Calculated properties

the aqueous conversion of [Cd(SO4)2(H2O)4]²⁻ (octahedral, singlet, ligand bound by 2 sulfuryl O) to [Cd(SO4)2(H2O)3]²⁻ (octahedral, singlet, ligand bound by 3 sulfuryl O), balanced by liquid water; ligand, in any protonation state: sulfate; PBE0-D3(BJ)/SMD//B3LYP-D4 with no outer waters (remark: not checked against measurements); ΔG°(25 °C) 9.7 kJ mol⁻¹
aqueous conversion of [Mn(CH2N5)(OH)(H2O)4] (distorted octahedral, sextet, ligand bound by 1 ring N) to [Mn(CH2N5)(OH)(H2O)3] (trigonal bipyramidal, sextet, ligand bound by 1 ring N), balanced by liquid water; ligand, in any protonation state: 5-aminotetrazolate; PBE0-D3(BJ)/SMD//B3LYP-D4 with no outer waters (remark: not checked against measurements); ΔG°(25 °C) -12.7 kJ mol⁻¹
aqueous conversion of [Mn(C2H8N2)2(H2O)2]²⁺ (octahedral, sextet, ligand bound by 4 amine N) to [Mn(C2H8N2)2(H2O)]²⁺ (trigonal bipyramidal, sextet, ligand bound by 4 amine N), balanced by liquid water; ligand, in any protonation state: ethylenediamine; PBE0-D3(BJ)/SMD//B3LYP-D4 with no outer waters (remark: not checked against measurements); ΔG°(25 °C) 5.6 kJ mol⁻¹
the aqueous conversion of [Cr(C2H6NO)(H2O)4]²⁺ (octahedral, quartet, ligand bound by 1 alcohol O and 1 amine N) to [Cr(C2H7NO)(OH)(H2O)3]²⁺ (octahedral, quartet, ligand bound by 1 alcohol OH and 1 amine N, protonated at coordinated alcohol O), balanced by liquid water; ligand, in any protonation state: ethanolamine; r²SCAN-D4/SMD//B3LYP-D4 with no outer waters (remark: not checked against measurements); ΔG°(25 °C) 8.6 kJ mol⁻¹